Sc3AlC3 (space group #62); DFT-r2SCAN; magnetization M 0.0 Bohr magnetons per atom
Cs2CuInBi2 (space group #72); DFT-PBEsol; magnetization M 0.0 Bohr magnetons per atom
Mo7C6 (space group #44); DFT-PBEsol; magnetization M 0.0 Bohr magnetons per atom
Fe8Co16BeSn7 (space group #225); DFT-r2SCAN; magnetization M 1.4 Bohr magnetons per atom
TlCu3S2 (space group #12); r²SCAN+rVV10; magnetization M 0.0 Bohr magnetons per atom
Hf6AgC4S4 (space group #10); DFT-r2SCAN; magnetization M 0.0 Bohr magnetons per atom
Zr6PtCd (space group #200); DFT-r2SCAN; magnetization M 0.0 Bohr magnetons per atom
Na3Sr2TaO6 (space group #70); DFT-r2SCAN; magnetization M 0.0 Bohr magnetons per atom
KRu4Ga2Al3 (space group #129); r²SCAN+rVV10; magnetization M 0.0 Bohr magnetons per atom
Ga15Sn8IrO40 (space group #6); r²SCANh; magnetization M 0.0 Bohr magnetons per atom
cotunnite-type CaH2; DFT-r2SCAN; magnetization M 0.0 Bohr magnetons per atom
Zr2GaAl3 (space group #194); DFT-r2SCAN; magnetization M 0.0 Bohr magnetons per atom
rocksalt YTe; DFT-r2SCAN; magnetization M 0.0 Bohr magnetons per atom
HgF2·H2O (space group P21); r²SCAN+rVV10; magnetization M 0.0 Bohr magnetons per atom
Mg2TlIn5Si2As2P8 (space group #113); DFT-r2SCAN; magnetization M 0.0 Bohr magnetons per atom
InSnI4 (space group #6); DFT-r2SCAN; magnetization M 0.0 Bohr magnetons per atom